First-principles data

When HfO₅W in No. 38 is calculated with PW91 (remark: doubtful: it includes the strain energy of another functional's geometry), the ΔEf is -2.79 eV/atom. When O₉Pb₃Ti₂Zr in No. 8 is calculated with DFT (PBE) (remark: doubtful: it includes the strain energy of another functional's geometry), the ΔEf is -2.50 eV/atom. When Al₇CuMo₂Ta in No. 8 is calculated with r2SCAN+rVV10 (remark: doubtful: it includes the strain energy of another functional's geometry), the ΔEf is -0.26 eV/atom. We ran MACE-MPA-0 (machine-learned potential) on AlAs₆Ga₇N₂ in No. 160 and found that its ΔEf is -0.23 eV/atom. When Cl₃HgLi in No. 221 is calculated with DFT (PBE), the ΔEf is -0.77 eV/atom. When SSeW in No. 187 is calculated with rVV10 (remark: doubtful: it includes the strain energy of another functional's geometry), the ΔEf is -0.64 eV/atom. We ran r2SCAN+rVV10 on ReMoS2Se2 in P3m1 (remark: doubtful: it includes the strain energy of another functional's geometry) and found that its ΔEf is -0.56 eV/atom. We ran PBE+U on BiLu₂Mn₂O₇ in No. 36 and found that its ΔEf is -2.73 eV/atom. We ran rSCAN on MoO₆W in No. 99 (remark: doubtful: it includes the strain energy of another functional's geometry) and found that its ΔEf is -2.19 eV/atom. We ran DFT (PBE) on C₄Hf₄NZr in No. 160 and found that its ΔEf is -1.19 eV/atom. When Ga₂S₅Zn₂ in No. 164 is calculated with PBE+D3(BJ), the ΔEf is -0.64 eV/atom. We ran DFT (PBEsol) on Ge₂N₂O in No. 36 and found that its ΔEf is -0.60 eV/atom. We ran PBE+U on Cu₃F₁₂Rb₄V in No. 139 and found that its ΔEf is -2.58 eV/atom. When C₃Si in No. 156 is calculated with DFT (PBEsol), the ΔEf is 0.44 eV/atom. When AlBaFS₂ in No. 123 is calculated with PET-MAD-S 1.6 (machine-learned potential), the ΔEf is -2.35 eV/atom. We ran r2SCAN meta-GGA on C₅PbSi₅Sn in No. 156 (remark: doubtful: it includes the strain energy of another functional's geometry) and found that its ΔEf is 0.15 eV/atom.